Computed values

compound; space group; method; lowest optical phonon at the zone centre (negative if imaginary) [cm⁻¹]
HgZn2Te3; Cc, no. 9; DFT (PBEsol); 27.60
MgPtPdAl; F-43m; EAM (force field); 104.5
La4Pd2Ag5; P2/m, no. 10; DFT (PBEsol); 36.12
K2AuCoO4; Amm2, no. 38; SevenNet-0+D3(BJ) (machine-learned potential); 79.67
V2Pd3; Cmcm; MEAM (force field); 107.7
BaSrZn2SiSn; P3m1, no. 156; MACE-MPA-0 (machine-learned potential); 56.52
InMnGaF6; P312, no. 149; DFT (PBEsol); 55.22
Ba2PtAl2; R-3m, no. 166; DFT (PBEsol); 40.75
TiMnGaC; P63mc; DFT (PBEsol); 96.09
Zr2MoGe2; P4/mbm; MACE-MPA-0 (machine-learned potential); 36.68
CaPtAl; P4/nmm, no. 129; DFT (PBEsol); 84.27
LaAg2Zn; R-3m; PET-OMat-S (machine-learned potential); 17.26
MnPtCuAl; F-43m; DFT (PBEsol); 113.0
In5N4P; R3m, no. 160; PET-OMAD-S (machine-learned potential); 39.95
Mg8ScPt6; R-3, no. 148; PET-OMAD-S (machine-learned potential); 78.95
V2NiSi2; C2/m, no. 12; PET-OMat-S (machine-learned potential); 126.3